Calculations on Ca3SiF2 in #63 with PBE0 yield a bulk modulus K of 46 GPa.

With DFT-PBEsol, we obtain for SnCdAuCuTe4 in #82 a bulk modulus K of 51 GPa.

With DFT-PBEsol, we obtain for CdZr5 in #123 a bulk modulus K of 96 GPa.

Calculations on Sn4AgCo2 in #166 with MACE-MPA-0 (machine-learned potential) yield a bulk modulus K of 84 GPa.

With DFT-PBEsol, we obtain for TiHfMg2O6 in #146 a bulk modulus K of 173 GPa.

Calculations on InPd4Sr in #216 with DFT-PBEsol yield a bulk modulus K of 117 GPa.

Calculations on AuAg3Pd4Sc4 in #44 with PET-MAD-S 1.6 (machine-learned potential) yield a bulk modulus K of 103 GPa.

With DFT-r2SCAN, we obtain for SnZrBa2O6 in #225 a bulk modulus K of 163 GPa.